DFT results

| formula | space group | theory | result |
|---|---|---|---|
| NdAl3C3 | P63/mmc | r²SCAN | mean atomic volume 13.2 Å^3/atom |
| Pt2PbSn | P-6m2 | GGA-PBEsol | calculated band gap 0.00 eV |
| TiV4MoO9 | P-1 | HSE06 | total magnetic moment per atom 0.00 Bohr magnetons per atom |
| LiFe2Pd2 | I4/mmm | r²SCAN | mean atomic volume 13.1 Å^3/atom |